Computed values

Within r2SCAN meta-GGA, an O atom (bonded to 1 In, 2 Ga and 1 Zn; 3.12 Å from the defect) at interstitial H (charge -1; as H on metal; nearest metals In at 1.9 Å, In at 2.0 Å, Zn at 2.2 Å, Ga at 3.2 Å and Zn at 3.3 Å) in low-density a-InGaZnO4 (ρ = 5.53 g/cm³) (remark: not checked against measurements; a learned potential made the glass; usually not the lowest form at this charge; without the cell's charged background, about 0.2 eV higher per unit of positive charge; with the core hole its sign may differ) is found to have an initial-state O 1s binding-energy shift (relative to its element's mean in the defect-free film) of 0.30 eV and an initial-state O 1s binding-energy shift (relative to the same atom without the defect) of -0.09 eV.